Simulation summary

Crystal & Space group & System & Method & Remark & Result \\
\hline
an adlayer of CH3C on N-terminated ε-TaN(10-11) & - & 1.12 nm² cell & rev-vdW-DF2 & the surface itself rearranges; a forced packing, past saturation & work function at a coverage of 11.6 per nm² 3.07 eV; Bader net charge per adsorbed species (mean) at 11.6/nm² -0.28 e \\
CH$_{3}$O* on N/Ti-terminated TiN(100) & - & 1.07 nm² cell & rev-vdW-DF2 & - & work function at a coverage of 0.9 per nm² 3.33 eV; Bader net charge per adsorbed species (mean) at 0.9/nm² -0.58 e; work function at a coverage of 1.9 per nm² 3.42 eV; Bader net charge per adsorbed species (mean) at 1.9/nm² -0.56 e; work function at a coverage of 3.7 per nm² 3.55 eV; Bader net charge per adsorbed species (mean) at 3.7/nm² -0.55 e \\
SiCl adlayer on the Si-terminated (10$\bar{1}$1) surface of hexagonal MoSi$_{2}$ & - & 1.07 nm² cell & rev-vdW-DF2 & - & work function at a coverage of 0.9 per nm² 5.13 eV; Bader net charge per adsorbed species (mean) at 0.9/nm² -0.11 e; work function at a coverage of 1.9 per nm² 5.20 eV; Bader net charge per adsorbed species (mean) at 1.9/nm² -0.12 e; work function at a coverage of 2.8 per nm² 5.28 eV; Bader net charge per adsorbed species (mean) at 2.8/nm² -0.11 e \\
an adlayer of NH2 on Ni/Si-terminated NiSi(010) (axes b < a < c) & - & 1.16 nm² cell & rev-vdW-DF2 & - & work function at a coverage of 6.9 per nm² 3.22 eV; Bader net charge per adsorbed species (mean) at 6.9/nm² -0.75 e; work function at a coverage of 7.8 per nm² 3.04 eV; Bader net charge per adsorbed species (mean) at 7.8/nm² -0.74 e \\
clean Cu(111) & - & inhibitor layer of butylamine (bound by BuNH2 → C4H10N* + ½ H2), 1.48 nm² cell, 0.7 molecules per nm² & r2SCAN+rVV10 & - & work function Φ 4.44 eV \\
(2×2) phase of oxygen on Ru(0001) (0.25 monolayer, threefold hcp sites) after fluorine adsorption to a coverage of 11.9 atoms nm⁻² & - & 1.01 nm² cell & RPBE//r2SCAN+rVV10 & a rebuilt layer, which a real surface needn't reach; r2SCAN+rVV10 missed its lab check on level shifts & work function Φ 7.38 eV; work function change upon surface modification 2.38 eV \\
Al3Sc & Pm-3m & free-standing 0.72 nm thick (110) film, 5 atomic layers, both faces Al-terminated, with 4.2 F atoms/nm² adsorbed in an ordered layer on the top face & r²SCAN & this method missed its lab check on elements' work functions & work function Φ averaged over both faces 4.06 eV \\
initially bare NiAl(110), after adsorbing 13.0 I per nm² & - & 0.92 nm² cell & RPBE//r2SCAN+rVV10 & a rebuilt layer, which a real surface needn't reach; r2SCAN+rVV10 missed its lab check on level shifts & work function Φ 4.74 eV; work function change upon surface modification 0.12 eV \\